Calculated properties

Calculations on a single Mo adatom on Ru(0001) with Sb in a quarter of its top layer with PBEsol (remark: the added element's arrangement is assumed) yield a nearest-neighbour distance to Ru at the preferred adsorption site of 2.31 Å, an elevation above the unadsorbed surface's outermost atom at the energetically lowest site of 1.28 Å, a Bader charge at the preferred adsorption site of 0.44 e and an abs(μ_spin) on the adatom (Hirshfeld, lowest site) of 0.00 μ_B.